HfSi2 in No. 70, vanadium substituting for Hf, 1/12 substitution by SevenNet-l3i5 (machine-learned potential) => substitution energy 0.48 eV
(11-20)-oriented beta-CuCl surface, 5.7 Å thick layer by PBE+D3(BJ) => electron affinity 3.40 eV
vacancy-ordered double perovskite Rb2PtCl6 in Fm-3m by DFT (PBEsol) => highest zone-centre vibration of the computed cell 339.4 cm⁻¹
Sn3Si5 in No. 215 by GFN1-xTB (tight binding) => shear modulus (Hill average) 25.78 GPa, Young's modulus (Hill average) 69.17 GPa, highest zone-centre vibration of the computed cell 436.6 cm⁻¹, energy of mixing from Si and Sn in the Fd-3m structure 144.6 meV/atom
In3P2As in P3m1 by DFT (PBEsol) => energy of formation -0.20 eV/atom
WGeSi in Amm2, neutral Si-on-Ge antisite (next to 2 Ge, 3 Si and 5 W), 24-atom cell by r2SCAN+SOC => density of states within about 0.4 eV of the Fermi level 0.162 states/eV per atom
Y2Sc2AlPN4 in No. 44, neutral vacancy on the Y sublattice (VY) (site 2 of 2), cell size N_atoms = 30 by DFT (PBEsol) (remark: doubtful: the moment doesn't fit the electron count, so bands are partly filled on this k-mesh) => net spin moment of the cell 0.608 μB, largest spin moment on one atom 0.111 μB
InGaSe2 in No. 160, free-standing 2D crystal, 3-layer by HSE06@PBE (remark: doubtful) => electron affinity 4.61 eV
Ga5N2As3 in Cm, neutral As vacancy (site 1 of 2), 30-atom cell, from the pure elements by MACE-MPA-0+D3(BJ) (machine-learned potential) => defect formation energy 1.48 eV
pyrite-type SiAs2 in No. 205, neutral interstitial Si (Si(i)), in the arsenic-rich limit, using a cell of 24 atoms by r2SCAN meta-GGA (remark: doubtful: it includes the strain energy of another functional's geometry) => defect formation energy 1.97 eV
Si2CGe in No. 115 by r2SCAN+D3(BJ) => density of states within about 0.4 eV of the Fermi level 0.131 states/eV per atom
L12 YAl3 by PET-MAD-S 1.6 (machine-learned potential) => shear modulus (Hill average) 59.30 GPa, Young's modulus (Hill average) 138.5 GPa, elastic constant C11 138.6 GPa, elastic constant C12 34.96 GPa, elastic constant C44 64.91 GPa, Poisson's ratio (Hill average) 0.168
Ca2NbTiO6 in No. 123 by r2SCAN+rVV10 => density of states within about 0.4 eV of the Fermi level 0.203 states/eV per atom
BP, (110) film, about 10 Å thick by LAK => ionization energy 5.90 eV
NbC in I4/mmm, N substituting for C, under +1.6% of biaxial strain in the (001) plane, 1 in 16 by DFT (PBEsol) => substitution energy -1.36 eV
In2GaAs3 in P3m1, (11-20) surface, 6.3 Å film by DFT (PBEsol) => ionization energy 4.97 eV